At the r²SCAN level, Mg3HgS4 (P-43m) (at 1 GPa) shows a lowest optical-branch frequency at the BZ center (negative for an imaginary mode) of 54.63 cm^-1, an average lattice thermal conductivity at 300 K of 5.403 W m-1 K-1 and an orientation-averaged phonon thermal conductivity at 300 K for isotopically pure material of 5.521 W m-1 K-1.

According to r²SCAN+rVV10, FIrS (P3m1, trigonal) has an atomic volume of 15.2 Å³ per atom.

At the GW (G₀W₀@r²SCAN) level, Ni₂O₆SbSc (R3, rhombohedral) (remark: not the ground state) shows a calculated bandgap energy of 4.04 eV.

At the HSE06 level, Be₅MgS₄Te₂ (P3m1, trigonal) shows an atomic volume of 18.3 Å³ per atom.

According to rev-vdW-DF2, Al₃RuTa₂ (R-3m, rhombohedral) has a formation energy of -0.38 eV per atom.

According to r²SCAN, HfGeO4 (Pmmm) has a hole effective mass (harmonic mean over directions) of 1.958 m_0, a Hill-averaged shear modulus G_H of 115.9 GPa, a VRH-averaged elastic modulus E of 298.1 GPa, a Poisson's ratio (Voigt–Reuss–Hill average) of 0.286 and an aggregate compressional wave velocity V_P of 6.992 km s⁻¹.

At the HSE06 level, Ge₂HfIr (P4/nmm, tetragonal) (remark: without LO-TO splitting) shows a top zone-centre optical mode of 245 cm^-1.

According to PBEsol+U, InOSe₂Y (P4/nmm, tetragonal) (remark: doubtful) has a hole effective mass (harmonic mean over directions) of 0.441 m_0.

At the r²SCAN level, Cu₂O₄PbZn (C2/m, monoclinic) shows a DOS near E_F (about ±0.2 eV) of 0.288 states/eV per atom.

At the PBEsol level, CaPb₄S₃Se₂ (C2/m, monoclinic) shows a bulk elastic modulus of 57 GPa.

At the PBEsol level, Bi₂CsMg₂Rb (P4mm, tetragonal) shows a bulk elastic modulus of 18 GPa.

At the HSE12s level, N₆Zn (P2₁/c, monoclinic) (under biaxial strain of +0.5% in the (100) plane) shows a calculated lowest direct bandgap of 5.486 eV.

At the LDA level, GaMoRh₆ (P4/mmm, tetragonal) shows an atomic volume of 13.4 Å³ per atom.

According to LDA, Na2BeGeS4 (I-4) has an atomic volume of 19.6 Å³ per atom.

According to PBEsol, GeMoSi (Fdd2, orthorhombic) has an atomic volume of 14.0 Å³ per atom.

According to r²SCAN+rVV10, Cu₄PdZr (F-43m, cubic) has an atomic volume of 13.3 Å³ per atom.

According to PET-OMat-S (machine-learned potential), MgMn₂P₂ (P-3m1, trigonal) has an atomic volume of 15.4 Å³ per atom.

At the PBEsol level, V3Zn6Al2Ga (C2/m) shows a lowest optical-branch frequency at the BZ center (negative for an imaginary mode) of 121.4 cm^-1.

At the PET-MAD-S 1.6 (machine-learned potential) level, Ca₂CdF₂Se₂ (P-4m2, tetragonal) shows a c44 of 27.39 GPa, a Poisson's ratio (Voigt–Reuss–Hill average) of 0.286, an aggregate compressional wave velocity V_P of 4.623 km s⁻¹, a v_t (polycrystal) of 2.529 km s⁻¹ and a Debye temperature from elastic wave velocities of 309.0 K.

At the AM05 level, InTiGa2 (P4/mmm) shows a lowest optical-branch frequency at the BZ center (negative for an imaginary mode) of 111.0 cm^-1.

According to r²SCAN, Cs₄Li₂Na₂Se₃Te (Fmm2, orthorhombic) (3 GPa) (remark: without LO-TO splitting) has a top zone-centre optical mode of 322 cm^-1.

At the PBEsol+DMFT level, Co₂FeZn (P4/mmm, tetragonal) shows a calculated bandgap energy of 0.00 eV.

At the rVV10 level, ZrTaSnS6 (P3m1) shows an atomic volume of 22.2 Å³ per atom.

At the HSE06 level, normal spinel Mg₂O₄Ti (Fd-3m, cubic) shows a calculated lowest direct bandgap of 6.381 eV.